Simulation summary

Crystal	System	Theory	Remark	Result
bond scission of adsorbed CH₂NH that gives CHNH* and H* on copper (111)	-	harmonic transition-state theory on r2SCAN+rVV10//rev-vdW-DF2	the same calculation in rev-vdW-DF2 missed its lab check on barriers	log10 of the forward rate coefficient in s⁻¹ at 200 °C 3.0; log10 of the forward rate coefficient in s⁻¹ at 300 °C 4.6; log10 of the forward rate coefficient in s⁻¹ at 400 °C 5.7; log10 of the reverse rate constant in s⁻¹ at 300 °C, per site at unit coverages 6.2; log10 of the reactive sticking coefficient at 300 °C -3.9
the reaction Ir(acac)(CO)2* + H* → Ir(CO)2* + Hacac* on Si-terminated IrSi(011) (axes b < a < c)	Hacac: acetylacetone (enol), acac: acetylacetonate	harmonic transition-state theory on optB88-vdW//rev-vdW-DF2	the same calculation in rev-vdW-DF2 missed its lab check on barriers; only an estimate, as no saddle converged	log10 of the forward reaction rate per site in s⁻¹ at unit coverages and 200 °C 0.9; log10 of the forward reaction rate per site in s⁻¹ at unit coverages and 300 °C 3.2; log10 of the forward reaction rate per site in s⁻¹ at unit coverages and 400 °C 4.8; log10 of the reverse rate constant in s⁻¹ at 300 °C, per site at unit coverages -3.0